Calculated properties

crystal, space group, functional, remark, computed band gap [eV], experiment
Sn3Nb4O16, C2/m, DFT-HSE06, -, 4.28, -
LaIrO3, Pnma, r2SCANh, -, 2.00, -
SnBi4Po7, P-3m1, DFT-HSE06, without spin-orbit coupling, 0.08, -
vaterite lutetium orthoborate, C2/c, DD-r2SCANH with spin-orbit coupling, -, 8.87, -
Ba2GaTaO6, P-3m1, DFT-r2SCAN, -, 4.22, -
AlAs (aluminium arsenide), Pbca, DFT-HSE06, -, 2.44, "AlAs (phase not stated): band gap 2.23 eV (indirect, Gamma-X)"
MgCd4O5, C2/m, DD-r2SCANH with spin-orbit coupling, -, 2.11, -
LiLa2TaO6, P21/c, DFT-HSE06, -, 5.65, -
BaCu2O4, Pnma, r2SCAN+rVV10, -, 1.21, -
VTe4, P4/mcc, DFT-HSE06, -, 0.24, -
Cr2TiO8, P-3m1, DFT-HSE06, -, 2.78, -
ScCoRhGa, F-43m, DFT-r2SCAN, -, 0.00, -
In2P2Se3S5, Cm, HSE06+D3, -, 2.10, -
RbSbS3, P2_1, DFT-HSE06, -, 2.49, -
Si(SO4)2, Pnnm, DFT-HSE06, -, 6.34, -
InGa2N3, Cmc2_1, DFT-HSE06, -, 2.19, -